Simulation summary

bare copper(111), SiH2I2 adsorbed, 0.88 nm² surface unit cell; r²SCAN+rVV10 (remark: the adsorbed molecule has a nearly broken bond); shortest Si–Cu distance between the molecule and the surface (Si in the molecule, Cu in the surface): 2.38 Å; shortest I–Cu distance between the molecule and the surface (I in the molecule, Cu in the surface): 2.66 Å; maximum adsorption-induced Si–I bond stretching in the molecule: 22 %; net Bader charge of the adsorbed molecule: -0.34 e